compound, case, functional, remark, result
diffusion of subsurface P toward the Si-terminated tetragonal MoSi₂(112) surface, "from the preferred subsurface site in the top 2.15 Å to the preferred adsorption site, at 1.2 P atoms per nm²", RPBE on rescaled rev-vdW-DF2 geometries, "not checked against measurements; a host atom moved far off its site; metastable, as a structure with a displaced host atom lies over 1 eV lower; the saddle leads to a state with a displaced host atom", overall ΔE‡ (no ZPE correction) 0.07 eV
reaction Ti(CH3CH(CH3)O)* → Ti(CH3CH(CH2)O)* + H* on Si/Ti-terminated Ti5Si3(0001), -, optB88-vdW//rev-vdW-DF2, the same calculation in rev-vdW-DF2 missed its lab check; the program warned about an electronic state, reaction barrier measured from the adsorbed reactant 0.68 eV
F adatom on Hf/N-terminated HfN(100), -, rev-vdW-DF2, this method missed its lab check, E_ads (negative if bound) -6.32 eV; reaction energy of formation from gaseous HF and gaseous H₂ -2.43 eV
amorphous In-Ga-Zn oxide (In:Ga:Zn = 2:1:3), "In atom (with a share of the trapped electrons; neighbours O at 2.17, 2.31, 2.37 and 2.47 Å; nearest metal Zn at 3.21 Å; 1.79 Å from the defect) at an O vacancy with one H 2.6 Å away (charge -1; as H on metal; the missing O was bonded to 3 In and 1 Zn; the metals nearest to the vacant site are In at 1.8 Å, Zn at 2.3 Å, In at 2.3 Å, In at 2.6 Å and Zn at 2.8 Å)", r²SCAN, "such values missed their lab check, which had only other elements; a learned potential made the glass; it may ionize in a larger cell; metals trap two of the electrons, and in HSE06 such forms are almost never as stable as charge +1", ¹¹⁵In quadrupolar coupling constant C_Q -298 MHz; quadrupolar asymmetry 0.18
"Pca2₁ ZrO₂ with 6.25% Lu on cation sites, compensated by vacancies on 1.56% of O sites", "on a (001) polar-phase template at 0% epitaxial strain, in its own energetically favored orientation, one Zr₃₀Lu₂O₆₃ quasirandom configuration", r2SCAN+rVV10, -, "cell volume divided by the number of cation sites 34.14 Å3; average in-plane stress (positive = tensile, negative = compressive) 0.0 GPa"
the reaction AlCl3* → AlCl2* + Cl* on Al-terminated D023-ZrAl3(110), -, harmonic transition-state theory on RPBE//rev-vdW-DF2, -, log10 of the forward rate constant in s⁻¹ at 200 °C 11.2; log10 of the forward rate constant in s⁻¹ at 300 °C 11.5; log10 of the forward rate constant in s⁻¹ at 400 °C 11.7; log10 of the reverse reaction rate per site in s⁻¹ at unit coverages and 300 °C 10.3; log₁₀ of the surface reaction probability per collision from the gas phase at 300 °C 0.0
α-cristobalite SiO2(101) with 4.9 single silanols per nm², "band of the symmetric Si-C stretch of CH3 bonded to Si (mixed with the symmetric Si-O stretch of O bonded to two Si; one mode per cell) at the reacting site before the step O-SiMe3* + AlMe2(OiPr) → O-AlMe(OiPr)* + SiMe4 (earlier: SiMe3(NMe2) binds at O-H and loses NMe2 as HNMe2), 1.6 nm² cell", PBEsol, "not checked against measurements; less sure, as it couples to atoms that were held; rough, from few k-points", "absolute IR intensity A per cell (E ∥ surface, both directions summed) 2.1 km/mol"
"amorphous multicomponent oxide with In, Ga and Zn cations in a mole ratio of 1:1:4", "O atom (bonded to 2 In and 2 Zn; 3.34 Å from the defect) at an O vacancy holding two H (charge 0; as two H on metals; the missing O was bonded to 1 In, 1 Ga and 2 Zn; nearest metals Ga at 1.8 Å, Zn at 2.1 Å, In at 2.4 Å, Zn at 2.6 Å and Ga at 3.3 Å)", HSE06 on r2SCAN geometries, such values missed their lab check; a learned potential made the glass, ¹⁷O QCC (C_Q) 3.50 MHz
amorphous GaZnO_x (Ga/Zn = 1/5), "Zn atom (bonded to 4 O; 2.48 Å from the defect) at interstitial H (charge +1; as a hydroxyl; nearest metals Zn at 2.5 Å, Zn at 2.5 Å, Zn at 2.6 Å, Zn at 2.8 Å and Zn at 2.9 Å)", r²SCAN, "not checked against measurements; a learned potential made the glass; includes a lasting rearrangement of the glass; without the cell's charged background, about 0.2 eV higher per unit of positive charge; with the core hole its sign may differ", "ΔEB(Zn 1s, initial state) with respect to the pristine-film Zn average -0.03 eV; Zn 1s binding energy shift in the initial-state approximation, relative to the same atom without the defect 0.28 eV"
MoCl₅ on bare C-type (bixbyite) In₂O₃(111), "intact molecule, surface coverage 0.56 nm^-2", r2SCAN+rVV10, "partly dissociated, with a bond stretched by over 18%; at best metastable, as a reacted form is lower in r2SCAN+rVV10; a bond of the surface opens", "q_ads (Bader, net) -0.38 e; E_vac(after adsorption) − E_vac(before adsorption) 0.67 eV; absolute value of the Hirshfeld magnetic moment on the adsorbate 1.03 Bohr magnetons"
bare Rh(111), "surface Rh atom (bonded to H and 9 Rh, and to N of the adsorbate; 0.2 Å above the adsorbate-free surface's top heavy atom) beside the adsorbed product of the step NH3 → NH2* + H* (NH3 dissociates at a bond to H), coverage 1.01 per nm²", RPBE ΔSCF on r2SCAN+rVV10 geometries, the product may have lower forms, "Rh 3d5/2 BE (vs. EF, one-point calibration to experiment) 307.19 eV; Rh 3d5/2 BE shift from the substrate signal -0.03 eV"
amorphous GaZnO_x (Ga/Zn = 1/1), "O atom (bonded to 2 Ga and 2 Zn; 2.67 Å from the defect) at interstitial H (charge -1; as H on metal; nearest metals Ga at 1.6 Å, Zn at 2.1 Å, Ga at 2.9 Å, Zn at 3.0 Å and Zn at 3.3 Å)", LAK on r2SCAN geometries, "such values missed their lab check; a learned potential made the glass; usually not the lowest form at this charge; the sign means little, as η is near 1", ¹⁷O QCC (C_Q) -2.98 MHz